DFT results

diamond(111) with each topmost C atom bonded to one H atom, band of the C-H stretch of CH bonded to three C (4 modes per cell) at the reacting site after the step C-H* + MoO2Cl2 → C-MoO2Cl* + HCl, 0.9 nm² cell; rev-vdW-DF2 (remark: not checked against measurements; the product may have lower forms); integrated IR absorption intensity per cell, polarised along the surface normal 6.8 km/mol